Computed values

With HSE06 ΔSCF on r²SCAN+rVV10 geometries, we obtain for a Ga atom (in CH4GaO; bonded to C and O, and to 2 O of the surface) of the adsorbed product of the step O-GaMe2* + H2O → O-GaMe(OH)* + CH4 (earlier: GaMe3 binds at O-H and loses Me as CH4) on a-InGaZnO$_4$ with OH coverage of 6.9 nm⁻² (coverage 0.86 per nm²) (remark: its lab check passed, but had no case like this; one small patch, and a learned potential made the glass; the surface is metastable, as it has a lower form; the product may have lower forms) a binding energy offset of the gallium 2p3/2 photoemission peak from the substrate's own peak of 0.71 eV. Calculations on a surface Ga atom (bonded to 4 N; 1.7 Å below the surface's top heavy atom; one of 6 alike) of (NH$_2$ + H)/GaN(10$\bar{1}$0) (one Ga-NH$_2$ bond per top Ga, one N-H bond per top N) with r²SCAN ΔSCF on r²SCAN+rVV10 geometries (remark: its lab check passed, but had no case like this) yield a binding energy offset of the gallium 2p3/2 photoemission peak from the substrate's own peak of 0.09 eV, a Ga 2p3/2 core-level shift excluding final-state screening, relative to the same line of the substrate of -0.17 eV and a Ga 2p3/2 XPS shift due to final-state effects, measured from the substrate's own peak of 0.26 eV. With HSE06 ΔSCF on r²SCAN+rVV10 geometries, we obtain for a surface Ga atom (bonded to 3 As, and to N of the adsorbate; 0.4 Å below the adsorbate-free surface's top heavy atom) beside intact adsorbed pyridine on bare (110) face of GaAs (coverage 0.74 per nm²) (remark: its lab check passed, but had no case like this) a binding energy offset of the gallium 2p3/2 photoemission peak from the substrate's own peak of 0.09 eV. With r²SCAN ΔSCF on r²SCAN+rVV10 geometries, we obtain for a surface Ga atom (bonded to 4 O; 1.5 Å below the surface's top heavy atom; one of 4 alike) of bare β-Ga2O3(010) (remark: its lab check passed, but had no case like this; the surface is metastable, as it has a lower form) a binding energy offset of the gallium 2p3/2 photoemission peak from the substrate's own peak of -0.18 eV, a Ga 2p3/2 core-level shift excluding final-state screening, relative to the same line of the substrate of -0.18 eV and a Ga 2p3/2 XPS shift due to final-state effects, measured from the substrate's own peak of 0.00 eV.